Simulation summary

At the PBEsol+DMFT level, Al₂CoCu(1 1 0) surface in Fm-3m, cubic (t_film = 4.1 Å) shows a calculated energy gap of 0.00 eV.
According to r²SCAN, the (110) surface of Cd2SSe in I-42d (6.3 Å film) has a specific surface energy of 0.44 J m⁻².
According to HISS+SOC, PbSe₂Sr in P4/mmm, tetragonal has a calculated smallest valence-to-conduction band gap at the same k-point of 0.574 eV and a hole eff. mass (directional harmonic avg.) of 0.096 m₀.
At the LDA level, MgSc₅SnZr in Amm2, orthorhombic shows a heat of formation of -0.23 eV atom⁻¹.
At the HSE level, Hg₄MgTe₅(0 1 0) surface in R3m, rhombohedral (t_film = 4.6 Å) shows a calculated smallest valence-to-conduction band gap at the same k-point of 2.192 eV.
At the r2SCAN+D3(BJ) level, Zr4O4Te3S in I4mm (remark: doubtful: the cell and its end members may not have kept one structure) shows an enthalpy of mixing ΔH_mix from the P4/nmm end members ZrOTe and ZrOS of 34.34 meV atom⁻¹.
According to PET-OMat-S (machine-learned potential), a neutral Si vacancy (site 1 of 3) in SnSi5Ge6 in P2 (24-atom cell, from the pure elements) has an E_form of 2.04 eV.
According to r2SCAN+rVV10, CoGeMo(0 0 1) surface in Pnma, orthorhombic (t_film = 13.9 Å) has an electron work function of 4.52 eV.
According to PBEsol+SOC, the (100) surface of MnCo3 in I4/mmm (3.5 Å film) has a total magnetic moment per atom of 2.31 μ_B/atom.
According to r²SCAN, Lu5ScSe4S4 in P1 has a density of 6.941 g/cc, a mean nearest-neighbour distance of 2.698 Å, a lattice constant a of 6.637 Å, a cell length b of 7.691 Å, a cell parameter along the c axis of 7.784 Å and a mean Sc–neighbor distance (6 nearest neighbors) of 2.697 Å.
At the LDA level, Zr4C3P in P63/mmc shows a D(E) averaged from about 0.4 eV below to about 0.4 eV above EF of 0.230 states/eV per atom.
According to HSE, alpha-NaO₃V(1 1 0) surface (t_film = 13.8 Å) has a mean nearest-neighbour distance of 1.796 Å, a slab thickness d between the centres of the outermost atoms of 13.48 Å and a minimum distance between any two atoms of 1.607 Å.